Computed values

Crystal  Space group  Case  Functional  Remark  Result
reaction PtF6(g) + 3 chd(g) → Pt(s) + 3 C6H6(g) + 6 HF(g)  -  chd: 1,3-cyclohexadiene  r²SCAN+rVV10//rev-vdW-DF2  this method missed its lab check, putting depositions too far uphill  reaction energy without zero-point or thermal corrections -9.17 eV; ΔG at 200 °C with each gas at 1 bar -12.50 eV; ΔG at 300 °C with each gas at 1 bar -13.15 eV; ΔG at 400 °C with each gas at 1 bar -13.81 eV
perovskite (BaTiO<sub>3</sub>)_8 containing 1 Ti-site Zn and 2 Ba-site La  -  lowest arrangement found, stress-free, space group Cm, pseudocubic axes a ≤ b ≤ c  PBEsol  not checked against measurements  cell length a 3.946 Å; lattice parameter b 3.986 Å; c 3.986 Å; formula-unit volume 62.69 Å³; average cation–anion–cation bond angle between linked octahedra 172.5 °; greatest deviation of any interaxial angle from 90° 0.4 °
α-cristobalite SiO2(101) with 4.9 single silanols per nm²  -  band of the Si-O stretch of O bonded to In and Si (one mode per cell) at the reacting site after the step O-SiMe3* + InMe3 → O-InMe2* + SiMe4 (earlier: SiMe3(NMe2) binds at O-H and loses NMe2 as HNMe2), 1.6 nm² cell  rev-vdW-DF2  the product may have lower forms  average length of the stretching bonds 1.608 Å
reaction Zn(hfac)(a) → Zn(a) + hfac(a) on Cu(111)  -  hfac: hexafluoroacetylacetonate  harmonic transition-state theory on optB88-vdW//rev-vdW-DF2  the same calculation in rev-vdW-DF2 missed its lab check on barriers; only an estimate, as no saddle converged  decadic logarithm of the forward rate coefficient in s⁻¹ at 200 °C 1.9; decadic logarithm of the forward rate coefficient in s⁻¹ at 300 °C 3.8; decadic logarithm of the forward rate coefficient in s⁻¹ at 400 °C 5.1; common logarithm of the rate constant of the back reaction in s⁻¹ per site, at 300 °C and unit coverages 9.5
HfSiO4  I41/amd  Ti on Hf's site next to interstitial H, charge 0, spin 1/2, about C1 symmetry, nucleus: O with 1 H at 0.98 Å, 1 Si at 1.69 Å, 1 Ti at 2.28 Å and 1 Hf at 2.44 Å, 2.28 Å from the atom with the most spin  HSE06  -  ¹⁷O principal hyperfine coupling constant (smallest in magnitude) 1.83 MHz; oxygen-17 hyperfine interaction tensor eigenvalue with the middle absolute value 3.34 MHz; ¹⁷O principal hyperfine coupling constant (largest in magnitude) 3.78 MHz; A<sub>iso</sub>^core(¹⁷O) -0.20 MHz
hexagonal TaN  P-62m, #189  Sn diffusing by the vacancy mechanism, on Ta's site, paired with a vacancy of Ta  PBEsol on r²SCAN geometries  the same calculation in r2SCAN missed its lab check; may not be converged with the cell's size  activation energy of diffusion at a fixed vacancy concentration 4.72 eV
amorphous organosilicate dielectric (SiCOH) with a CH<sub>2</sub> bridge fraction of 0.25 (model composition Si<sub>32</sub>C<sub>16</sub>O<sub>48</sub>H<sub>32</sub>)  -  reaction Si-O + H2S → Si-SH + H-O of one molecule with one Si-O bond, at one 1.64 Å bond picked for a low transition state, with the attacked Si bonded to 3 O and 1 C, and the leaving O to 2 Si at an angle of 135° to the bond  r²SCAN+rVV10  the glass is a bond-switching model; rough, as the saddle's unstable mode wasn't resolved  ΔZPE‡ relative to the separated gas molecule and glass host 0.09 eV
hydroxylated α-Al<sub>2</sub>O<sub>3</sub>(0001) surface with 15.3 bridging OH groups per nm²  -  band of the bend of OH bonded to two Al (the higher in wavenumber of 2 such; one mode per cell) at the reacting site after the step O-H* + RuCp2 → O-Ru(C5H5)* + CpH, 1.4 nm² cell  PBEsol  not checked against measurements; the product may have lower forms; less sure, as it couples to atoms that were held  surface-normal component of the infrared intensity per cell 3.6 km/mol